Task: estimate the r2SCAN result for Cs2Li5Zn2Cl11 (R3).
Answer: net spin moment 0.00 μB per atom

Task: estimate the r2SCAN+U result for KVWBr6 (potassium vanadium tungsten bromide) (P3).
Answer: net spin moment 0.00 μB per atom